1. PtCoNiSi6 (Imm2): GGA-PBE formation energy -0.43 eV atom⁻¹
2. NbS8Ti2V (P2/m): SevenNet-0 (machine-learned potential) (remark: without LO-TO splitting) maximum zone-center phonon frequency (no LO-TO splitting) 394 1/cm
3. antiperovskite AlNTi3: r²SCAN atomic volume 14.0 Å³ per atom
4. C2Co2La (I4/mmm): r²SCAN atomic volume 12.1 Å³ per atom